DFT results

## Bi<sub>2</sub>InTe<sub>3</sub>SeCl (space group Cm, no. 8)
MS-PBEl results
remark: doubtful: it includes the strain energy of another functional's geometry
E<sub>form</sub>: -0.32 eV per atom

## HgAl4Sb4S (space group R3m)
HSE06 results
E<sub>form</sub>: -0.33 eV per atom

## Pt<sub>2</sub>Ge<sub>2</sub>TeS (space group P2<sub>1</sub>, no. 4)
r²SCAN+SOC results
E<sub>form</sub>: -0.49 eV per atom

## VRuTaO<sub>6</sub> (space group P4<sub>2</sub>nm, no. 102)
r2SCAN results
remark: doubtful
E<sub>form</sub>: -2.34 eV per atom

## YAgSe<sub>2</sub> (space group P3m1, no. 156)
r2SCAN results
E<sub>form</sub>: -1.43 eV per atom

## Hf<sub>2</sub>ZrTiN<sub>4</sub> (space group Pmm2, no. 25)
r2SCAN results
E<sub>form</sub>: -1.89 eV per atom

## BaAgSn (space group P-6m2, no. 187)
WC results
E<sub>form</sub>: -0.53 eV per atom

## ScNiCoIn (space group F-43m)
GAM results
E<sub>form</sub>: -0.27 eV per atom

## Ca<sub>2</sub>IrGaN (space group P4/mmm, no. 123)
r2SCAN results
E<sub>form</sub>: -0.64 eV per atom

## Cu<sub>3</sub>ZnO<sub>4</sub> (space group P-43m, no. 215)
MS-B86bl results
E<sub>form</sub>: -0.48 eV per atom

## Y2Sc2GaN5 (space group Immm)
r2SCAN results
E<sub>form</sub>: -1.60 eV per atom

## HfZrCo<sub>2</sub>As<sub>2</sub> (space group P-4m2, no. 115)
RPA@r²SCAN results
E<sub>form</sub>: -0.84 eV per atom

## SbGa<sub>3</sub>Se<sub>4</sub>S<sub>2</sub> (space group Cm, no. 8)
PET-MAD-S 1.6 (machine-learned potential) results
E<sub>form</sub>: -0.56 eV per atom

## Cs2SrH4 (space group I4/mmm)
r2SCAN results
E<sub>form</sub>: -0.42 eV per atom

## AgO (space group P4<sub>2</sub>/mmc, no. 131)
r2SCAN results
E<sub>form</sub>: -0.15 eV per atom
experiment: Ag2O2 (P21/c): formation enthalpy = -24.3 kJ/mol (single crystal, 298 K)

## Zr<sub>4</sub>ZnSnC<sub>2</sub> (space group P-6m2, no. 187)
LDA results
remark: doubtful: it includes the strain energy of another functional's geometry
E<sub>form</sub>: -0.71 eV per atom

## PdPtF6 (space group R-3)
HSE06 results
remark: doubtful: it relaxed to a cell whose proportions differ from the given one's by over 8%
E<sub>form</sub>: -1.24 eV per atom

## Ti<sub>3</sub>Bi (space group Pm-3n, no. 223)
SCAN+rVV10 results
E<sub>form</sub>: -0.24 eV per atom

## InAlPSb (space group R3m, no. 160)
LDA results
E<sub>form</sub>: -0.17 eV per atom

## WNbAs2P2 (space group Cm)
r2SCAN results
E<sub>form</sub>: -0.42 eV per atom

## AgPbTeF (space group P4/nmm, no. 129)
r2SCAN results
E<sub>form</sub>: -1.10 eV per atom

## CdRh<sub>2</sub>In (space group Fm-3m, no. 225)
r2SCAN results
E<sub>form</sub>: -0.39 eV per atom

## KMg<sub>2</sub>Cd<sub>2</sub>As<sub>3</sub> (space group R-3m, no. 166)
SevenNet-l3i5 (machine-learned potential) results
E<sub>form</sub>: -0.47 eV per atom

## SbPSe (space group Immm, no. 71)
PBEsol results
E<sub>form</sub>: 0.16 eV per atom

## Mg6NPAs2 (space group Fm-3m)
r2SCAN results
E<sub>form</sub>: -0.65 eV per atom

## Y<sub>2</sub>ScCu<sub>3</sub> (space group P4/mmm, no. 123)
HSE06 results
E<sub>form</sub>: -0.25 eV per atom

## Ti<sub>2</sub>Fe<sub>3</sub>S<sub>4</sub> (space group Cm, no. 8)
PBEsol results
E<sub>form</sub>: -0.81 eV per atom

## Y<sub>2</sub>AuCu (space group P4/mmm, no. 123)
PBEsol results
E<sub>form</sub>: -0.54 eV per atom

## Nb<sub>5</sub>VSn<sub>2</sub> (space group P-4m2, no. 115)
PET-OMAD-S (machine-learned potential) results
E<sub>form</sub>: -0.17 eV per atom

## K<sub>2</sub>TeCl<sub>4</sub>I<sub>2</sub> (space group I4/m, no. 87)
r2SCAN results
E<sub>form</sub>: -1.30 eV per atom

## RbY2AgS4 (space group P-6m2)
BEEF-vdW results
E<sub>form</sub>: -1.67 eV per atom

## HfMoTi2N4 (space group Pmmm)
HSE06 results
remark: doubtful: it includes the strain energy of another functional's geometry
E<sub>form</sub>: -1.37 eV per atom